{"compound": "aminated monoclinic HfO2(001), with 3.8 bridging NH2 and 3.8 bridging OH per nm²", "system": "O atom (in C6O6W; bonded to C, and to 2 Hf of the surface) of reacted W(CO)6 (turned into C6H2NO6W (with NH2 from the slab, on Hf)), coverage 0.95 per nm²", "method": "r2SCAN on r2SCAN+rVV10 geometries", "remark": "the surface is metastable, as it has a lower form; other products may be lower", "Bader charge on O in the ground state [e]": -1.28, "Bader charge of O with the core hole (hole charge included) [e]": -0.77, "increase in the adsorbate's Bader electron population with the core hole (an overestimate of the charge transfer)": 0.30}